First-principles data

Crystal & Symmetry & System & Functional & Remark & Result \\
\hline
4H-SiC & P63mc & V on C's site, 4H polytype, quasi-cubic (k) C site, charge +3, V relaxed off the site, like an interstitial beside a vacancy, no free-carrier scattering, 1e20 defects/cm³ & PBEsol (partly with r²SCAN force constants) + T-matrix and Boltzmann transport & the same calculation in r2SCAN missed its lab check on dopants that give free carriers; the defect's scattering is probably a little low; from a small supercell, whose images affect the defect strongly & lattice thermal conductivity at 300 K (perpendicular to c) 132 W/(m K); lattice thermal conductivity at 300 K (along c) 127 W/(m K) \\
ZnInGaO4 (indium gallium zinc oxide) & R3m, No. 160 & B replacing Zn, ordered host, defect charge +1, defect density 1E20/cm³, carrier scattering of phonons omitted, direction-averaged & r²SCAN + T-matrix and Boltzmann transport & this method missed its lab check on dopants that give free carriers; the real, disordered material conducts heat much less well & lattice thermal conductivity at 300 K (with only the defect's mass change) 23.2 W/(m K) \\
beta-gallium oxide & C2/m, No. 12 & In replacing Ga, octahedral Ga site, neutral charge state, defect concentration 1 × 10²⁰ cm⁻³, lattice parameters b < c < a & HSE06 (partly with r²SCAN force constants) + T-matrix and Boltzmann transport & the same calculation in r2SCAN missed its lab check & lattice thermal conductivity at 300 K (along a) 11.5 W/(m K); lattice thermal conductivity at 300 K (along b) 18.3 W/(m K); lattice thermal conductivity at 300 K (perpendicular to a and b) 15.3 W/(m K) \\
wurtzite aluminum nitride & P63mc, No. 186 & vacancy on the N sublattice, N_defect = 1e20 cm^-3, charge state +1, free-carrier scattering omitted & PBEsol (partly with r²SCAN force constants) + T-matrix and Boltzmann transport & the same calculation in r2SCAN missed its lab check on dopants that give free carriers; the defect's scattering is probably a little low; a lower structure may have been missed; this charge state may not be the stable one & lattice thermal conductivity at 300 K (perpendicular to c) 172 W/(m K); lattice thermal conductivity at 300 K (along c) 157 W/(m K) \\